DFT results

[HSE06 ΔSCF on r2SCAN geometries] monoclinic hafnium oxide, Rh_i defect, charge -1, atom: Rh with 4 O at 2.02 to 2.50 Å and 5 Hf at 2.55 to 2.83 Å, part of the defect (remark: such values missed their lab check, which had only other elements): Rh 3d binding energy minus that of rhodium substituting for hafnium in charge state -1 = -4.43 eV
[rev-vdW-DF2//r2SCAN+rVV10] clean TiN(100), reaction SiMe2(tBu)(NMe2) → C8H20NSi* + H* (by C-H scission, on the surface's metal atoms; SiMe2(tBu)(NMe2) = (tert-butyl)(dimethylamino)dimethylsilane), slab cell with a surface area of 1.16 nm² (remark: not checked against measurements): reaction energy to the adsorbed products, relative to the separated reactants = 0.01 eV
[optB88-vdW//rev-vdW-DF2] Ta(CH3C(CH2)CH3)(CH3)3Cl* dissociation to Ta(CH3)3Cl* and CH3C(CH2)CH3* on Al-terminated Al3Ta(110) (remark: this method puts whole depositions too far uphill): ΔE_rxn (species adsorbed separately) = -1.13 eV
[r²SCAN] an O vacancy near the interface of amorphous Al2O3 on amorphous InGa3Zn2O8, 3.2 Å into the amorphous Al2O3 from interface 1, at a site bonded to 4 Al, Fermi level at the VBM of amorphous InGa3Zn2O8, against O2 molecules (remark: one site in one model; not checked against measurements): defect formation energy in charge state +1 = 3.83 eV, defect formation energy in charge state 0 = 6.93 eV